Computed values

ZrPtZnIn (space group F-43m), (110) surface, 4.6 Å film by r²SCAN+SOC (remark: doubtful: it includes the strain energy of another functional's geometry) -> surface energy γ 1.16 J/m²
AlB2-type TiB2 (space group P6/mmm), (10-11)-oriented surface, 12.1 Å film by SevenNet-0 (machine-learned potential) -> surface energy γ 2.55 J/m²
WAlO4 (space group Cmmm), (010) surface, 6.6 Å film by PET-OMat-S (machine-learned potential) -> surface energy γ 0.68 J/m²
CaMg3Zn (space group P2_1/m), (010)-oriented surface, 4.3 Å film by DFT-r2SCAN -> surface energy γ 0.77 J/m²
BaTiNiAs2 (space group I-4m2), (100) surface, 6.0 Å film by DFT-PBEsol -> surface energy γ 1.33 J/m²
CaY2Cu6 (space group P6/mmm), (10-10)-oriented surface, 18.8 Å film by DFT-PBEsol -> surface energy γ 1.45 J/m²
PtCu4Ga (space group P-3m1), (10-10)-oriented surface, 14.4 Å film by SevenNet-l3i5 (machine-learned potential) -> surface energy γ 1.03 J/m²
InAsF6 (space group R-3), (11-20)-oriented surface, 7.6 Å film by MACE-MPA-0 (machine-learned potential) (remark: doubtful) -> surface energy γ 0.10 J/m²
BeCd3S2Te2 (space group R3m), (11-20)-oriented surface, 8.4 Å film by SevenNet-l3i5 (machine-learned potential) -> surface energy γ 0.20 J/m²
Ti2WNi (space group P4/mmm), (110)-oriented surface, 8.8 Å film by MACE-MPA-0 (machine-learned potential) -> surface energy γ 2.12 J/m²
Ca2PtP (space group Amm2), (010)-oriented surface, 4.3 Å film by DFT-r2SCAN -> surface energy γ 0.84 J/m²
Sr2Ti2Bi2OF2 (space group I4/mmm), (100)-oriented surface, 8.1 Å film by r²SCAN+SOC -> surface energy γ 0.89 J/m²